tetragonal Ca-Ag-Zn compound CaAg4Zn2 (space group I4/mmm) was studied in r2SCAN, where its V_zz(Ca) equals -0.32 ×10²¹ V/m², its EFG asymmetry parameter η at the Ca site equals 0.00, its Ca quadrupolar coupling magnitude equals 0.311 MHz, its highest Ca NQR frequency equals 0.067 MHz, its V_zz(Ag) equals 6.86 ×10²¹ V/m² and its EFG asymmetry parameter η at the Ag site equals 0.46.

Within r2SCAN, Au (space group R-3m) is found to have an abs. cross section per particle volume (small sphere in water, 400–700 nm) of 31 μm²/μm³ and an abs. cross section per particle volume (small sphere in water, 700–1350 nm) of 1.1 μm²/μm³.